When SrMg2N2 (P-3m1) is calculated with r2SCAN+rVV10, the volume is 14.2 Å³ per atom.

When TiVGeC (P-3m1, trigonal) is calculated with DFT-r2SCAN, the volume is 12.5 Å³ per atom.